Calculated properties

crystal	system	functional	remark	Ta 4f7/2 binding-energy shift excluding final-state relaxation, relative to Ta coordinated to 5 F in gaseous TaF5 [eV]
bare α-Al2O3(0001)	Ta atom (bonded to 5 F, and to 3 O of the surface) of intact adsorbed TaF5, coverage 0.73 per nm²	r²SCAN ΔSCF on r²SCAN+rVV10 geometries	not checked against measurements; less sure for a transition metal in a compound	-0.51